When Ni4TiMg3 [P4/mmm] is calculated with DFT (r2SCAN), the V/N is 13.8 Å³ per atom. When Be2SeTe [I-42d] is calculated with DFT-PBEsol, the V/N is 19.4 Å³ per atom.